According to HSE06+D3(BJ), Bi substituting for Te (site 2 of 3) in Zr2Ti2Se5Te3 [P1] (1 in 9) has a DOS within ~0.4 eV of E_F of 0.280 states/eV per atom.

At the GGA-PBEsol level, a Zn-for-Si substitution (Zn_Si) in Sc5Si2Bi [Fmmm] (1 in 8) shows a DOS within ~0.4 eV of E_F of 1.170 states/eV per atom.

According to DFT-LDA, Cu3Au2Sn [C2] has a DOS within ~0.4 eV of E_F of 0.267 states/eV per atom.

At the r²SCAN level, an O-for-C substitution (O_C) (site 1 of 4) in Ta5Nb3C8 [R-3m] (4.17% O) shows a DOS within ~0.4 eV of E_F of 0.315 states/eV per atom.

According to HSE, a Sc-for-Ti substitution (Sc_Ti) in Ti2NbAl9 [I4/mmm] (1 in 8) has a DOS within ~0.4 eV of E_F of 0.285 states/eV per atom.

At the GGA-PBEsol level, SrGeS3 [Pm-3m] shows a DOS within ~0.4 eV of E_F of 0.479 states/eV per atom, a Hill shear modulus of 33.75 GPa, a Hill-averaged Young's modulus of 87.14 GPa, an elastic constant C11 of 133.5 GPa, an elastic constant C12 of 37.54 GPa and an elastic constant C44 of 26.58 GPa.

At the r²SCAN level, a neutral Sc vacancy in Sc2IrCu [Fm-3m] (32-atom cell) shows a DOS within ~0.4 eV of E_F of 0.561 states/eV per atom.

At the GGA-PBEsol level, Se substituting for P (site 3 of 4) in Hf4Ni3P8 [P-4m2] (6.25% Se) shows a DOS within ~0.4 eV of E_F of 0.409 states/eV per atom.

According to r²SCAN, Pd substituting for Ag (site 1 of 3) in Sr2Ag4SnGe3 [C222] (1 in 12) has a DOS within ~0.4 eV of E_F of 0.408 states/eV per atom.

At the GGA-PBEsol level, Co2NiCu3 [P3m1] shows a DOS within ~0.4 eV of E_F of 0.904 states/eV per atom and a largest local magnetic moment (spin contribution) of 1.645 Bohr magnetons.

At the HSEsol level, a neutral Mg vacancy defect (Vac_Mg) in SrMgAl3 [I-4m2] (45-atom cell) shows a DOS within ~0.4 eV of E_F of 0.265 states/eV per atom.

At the GGA-PBEsol level, a Zr-for-Pd substitution (Zr_Pd) in cubic PdSe2 (1 in 8) shows a DOS within ~0.4 eV of E_F of 0.629 states/eV per atom.

According to GGA-PBEsol, a Fe-for-Cu substitution (Fe_Cu) (site 2 of 2) in BaCu3O4 [Cmmm] (1 in 12) has a DOS within ~0.4 eV of E_F of 0.325 states/eV per atom, a spin polarization P close to the Fermi level of -5.37 %, a cell spin magnetic moment of 4.596 Bohr magnetons and a largest local magnetic moment (spin contribution) of 2.424 Bohr magnetons.

At the LAK level, a Mg-for-Ag substitution (Mg_Ag) in AgSnBi [F-43m] (1 in 8) shows a DOS within ~0.4 eV of E_F of 0.333 states/eV per atom.

At the BEEF-vdW level, LaPdGa4 [Cmcm] shows a DOS within ~0.4 eV of E_F of 0.352 states/eV per atom.

At the optPBE-vdW level, TaVPt14 [P4/mmm] shows a DOS within ~0.4 eV of E_F of 0.997 states/eV per atom.

According to WC, a neutral Sr vacancy (site 2 of 2) in Sr4MoVO8 [Cmmm] (28-atom cell) has a DOS within ~0.4 eV of E_F of 0.319 states/eV per atom and a largest local magnetic moment (spin contribution) of 0.802 Bohr magnetons.

At the HSE level, a neutral Fe vacancy defect (Vac_Fe) in FePd2Ni5 [I4/mmm] (32-atom cell) (remark: doubtful: the run may have ended in a false, metastable or unconverged electronic or spin state) shows a DOS within ~0.4 eV of E_F of 0.344 states/eV per atom, a spin polarization P close to the Fermi level of -30.70 %, a cell spin magnetic moment of 30.63 Bohr magnetons and a largest local magnetic moment (spin contribution) of 3.465 Bohr magnetons.

According to r²SCAN, a neutral He interstitial in CaMg11Pd [P-1] (26-atom cell) has a DOS within ~0.4 eV of E_F of 0.438 states/eV per atom.

At the HSE12s level, a neutral Au vacancy defect (Vac_Au) (site 4 of 5) in Sr2Au7Zn [P-4m2] (30-atom cell) shows a DOS within ~0.4 eV of E_F of 0.338 states/eV per atom.

At the HSE level, a neutral Sr vacancy (next to 6 Au and 6 Ga) in Sr3Mg2Au4Ga2 [P-3m1] (44-atom cell) shows a DOS within ~0.4 eV of E_F of 0.443 states/eV per atom.

At the v2-sregTM level, Sb substituting for Al in B2 RuAl [Pm-3m] (12.5% Sb) (remark: doubtful) shows a DOS within ~0.4 eV of E_F of 0.590 states/eV per atom.

At the r2SCAN+SOC level, Hf4SiP [P4/mcc] shows a DOS within ~0.4 eV of E_F of 0.364 states/eV per atom.

According to DFT-LDA, Bi substituting for Sb in Y2Sc2CSb2 [I4/mmm] (1 in 10) has a DOS within ~0.4 eV of E_F of 0.721 states/eV per atom.